Simulation summary

With r2SCAN on r2SCAN+rVV10 geometries, we obtain for wurtzite AlN with Sc on an Al site paired with a vacant N site at the 180° domain wall on (10-10) (the zigzag inversion boundary IDB*, charge +1, defect at (0.333, 0.667, 0) and (-0.333, 0.333, 0) of the non-polar parent's cell, one defect per 93 Å² of wall, wall moving held flat) (remark: not checked against measurements) a barrier for the same area of wall without the defect of 3.110 eV. With DFT (r2SCAN), we obtain for an In atom (neighbours O at 2.03, 2.03, 2.15 and 2.24 Å; nearest metal Zn at 3.01 Å; 2.07 Å from the defect) at an O vacancy (charge +1; the missing O was bonded to 1 In, 1 Ga and 1 Zn; nearest metals Ga at 1.7 Å, Zn at 2.0 Å, In at 2.1 Å, In at 3.3 Å and Zn at 3.4 Å) in amorphous multicomponent oxide with In, Ga and Zn cations in a mole ratio of 2:1:2 (remark: not checked against measurements; a learned potential made the glass; the structure isn't a minimum in HSE06; this method's Ga and In couplings were 30 to 70% too small in two measured radicals; the isotropic part lacks core polarization; this form is never the stable one in HSE06) an isotropic ¹¹⁵In hyperfine coupling of 161 MHz, a principal ¹¹⁵In hyperfine value (smallest in size) of 130 MHz, a principal ¹¹⁵In hyperfine value (middle in size) of 133 MHz and a principal ¹¹⁵In hyperfine value (largest in size) of 219 MHz. Calculations on adsorbed OH on tetragonal MoSi2(112) (Si termination, 14.5 O/nm² preadsorbed) (1.24 nm² cell) with rev-vdW-DF2 (remark: the surface itself rearranges; the layer rearranges into a lower form than its reference; the layer has a lower arrangement that the search missed; may include a further rebuilding of the surface) yield a shortest bond from adsorbate O to surface Si of 1.65 Å and a O-H bond length within the adsorbate of 0.97 Å. With r2SCAN+rVV10, we obtain for one Kr atom in Al2O3 in the amorphous state (remark: not checked against measurements; a learned potential made the glass; in some cells the gas only turns or shifts at the saddle, or one of the path's saddles is unconfirmed, so the barrier may be too low, or a lower path may be missing, or the top is approximate, as no saddle converged) a barrier to permeation (highest point of the easiest path through the glass, relative to the free gas, median over 5 cells) of 6.41 eV, a barrier to permeation with zero-point energy (highest point of the easiest path through the glass, relative to the free gas, median over 5 cells) of 6.44 eV, a barrier to diffusion (highest point of the easiest path through the glass, relative to the lowest site, median over 5 cells) of 4.66 eV and a barrier to diffusion with zero-point energy (highest point of the easiest path through the glass, relative to the lowest site, median over 5 cells) of 4.66 eV. Calculations on an O-vacancy defect with NH added, near the a-HfO2/a-In2O3 heterointerface (0.0 Å into the amorphous HfO2 from interface 1) with TASK (remark: one site in one model; shallow levels aren't counted; the passivant doesn't stay bonded at the defect; includes a wider rearrangement of the stack; its depth differs with its charge) yield a stable charge with the Fermi level at the VBM of amorphous In2O3 of 4 e and a stable charge with the Fermi level at the CBM of amorphous In2O3 of 0.00 e. With HSE06 on r2SCAN geometries, we obtain for an O atom (bonded to 3 In and 1 Ga; 2.89 Å from the defect) at an O vacancy holding one H (charge -1; as H on metal; the missing O was bonded to 2 In and 1 Ga; nearest metals In at 1.8 Å, In at 2.2 Å, Ga at 2.9 Å, Ga at 3.2 Å and Ga at 3.2 Å) in amorphous oxide of In and Ga in the atomic ratio 2:1 (remark: such values missed their lab check; a learned potential made the glass; it may ionize in a larger cell; metals trap two of the electrons, and in HSE06 such forms are almost never as stable as charge +1) a quadrupole coupling C_Q of ¹⁷O of -3.75 MHz. Calculations on an In atom (bonded to 6 O; 2.70 Å from the defect) at interstitial H (charge +1; as a hydroxyl; nearest metals In at 2.5 Å, In at 2.7 Å, In at 2.7 Å, In at 2.9 Å and In at 3.0 Å) in amorphous oxide of In and Ga in the atomic ratio 3:1 with DFT (r2SCAN) (remark: not checked against measurements; a learned potential made the glass; includes a lasting rearrangement of the glass; without the cell's charged background, about 0.2 eV higher per unit of positive charge; with the core hole its sign may differ) yield an initial-state In 1s binding-energy shift (relative to its element's mean in the defect-free film) of 0.23 eV and an initial-state In 1s binding-energy shift (relative to the same atom without the defect) of 0.31 eV. Calculations on Ga-doped wurtzite Al0.75Sc0.25N with Ga on 8.33% of cation sites ((0001) film at -2% biaxial strain, one quasi-random Al32Sc12Ga4N48 cell, uniform polarization reversal through the layered hexagonal structure) with r2SCAN+rVV10 yield a volume per cation site (at the transition state) of 19.99 Å³, a c/a ratio (at the transition state) of 1.465 and a calculated band gap (at the transition state) of 2.24 eV. Calculations on the reaction TaI⁺(g) → Ta(g) + I⁺(g) with ωB97M-V//ωB97X-D3(BJ) (remark: not checked against measurements; includes a large, rough spin-orbit shift; an atom's spin-orbit lowering may be too small) yield a dissociation energy at 0 K of 5.55 eV. Calculations on the gas-phase dissociative electron attachment e⁻ + i-Si4H10 → Si(SiH3)3 + H⁻ with r2SCAN-D4//ωB97X-D3(BJ) (remark: not checked against measurements) yield a thermochemical threshold energy at 0 K of 2.71 eV. Calculations on a C atom (bonded to 3 F and C; one of 2 alike) of intact adsorbed hexafluoroacetylacetone (enol) on bare (-111) surface of monoclinic HfO2 (coverage 0.76 per nm²) with PBEsol ΔSCF on r2SCAN+rVV10 geometries (remark: its lab check passed, but had no case like this; at best metastable, as a reacted form is lower) yield a core-level C 1s binding energy (from the vacuum level of the adsorbate-free surface, calibrated to one measured line) of 297.40 eV. Calculations on the surface reaction AlF2_ads → AlF_ads + F_ads on single-crystal Rh(211) with rev-vdW-DF2 (remark: this method puts whole depositions too far uphill) yield a reaction energy (each species adsorbed separately) of 0.30 eV. With LAK on r2SCAN geometries, we obtain for an O atom (bonded to 3 In; 3.35 Å from the defect) at an O vacancy (charge +2; the missing O was bonded to 3 In; nearest metals In at 2.2 Å, In at 2.6 Å, In at 2.7 Å, In at 3.4 Å and In at 3.7 Å) in In2O3 in the amorphous state (remark: such values missed their lab check; a learned potential made the glass; includes a lasting rearrangement of the glass) a quadrupole coupling C_Q of ¹⁷O of 4.33 MHz. Calculations on gaseous PtOBr2 (name: dibromooxoplatinum) with r2SCAN-D4//ωB97X-D3(BJ) (remark: not checked against measurements; a ground state's spin is unsure; lacks the spin-orbit correction) yield a vertical ionization energy of 9.66 eV. With B2GP-PLYP-D3(BJ)//ωB97X-D3(BJ), we obtain for the gas-phase dissociative electron attachment e⁻ + Si(NMe2)3(NEtMe) → Si(NMe2)3 + NEtMe⁻ (remark: not checked against measurements) a thermochemical threshold energy at 0 K of 3.63 eV. Calculations on the gas-phase dissociative ionization e⁻ + Rh(NH2)(chd) → Rh(chd)⁺ + NH2 + 2 e⁻ (chd: 1,3-cyclohexadiene) with ωB97M-V//ωB97X-D3(BJ) (remark: not checked against measurements) yield a thermochemical threshold energy at 0 K of 9.22 eV.